compound & symmetry & theory & remark & mixing energy relative to BeSiP2 and BeSiAs2 in the I-42d structure [meV per atom] \\
\hline
Be2Si2AsP3 & C2 & Hartree-Fock & doubtful: it includes the strain energy of another functional's geometry & 5.307 \\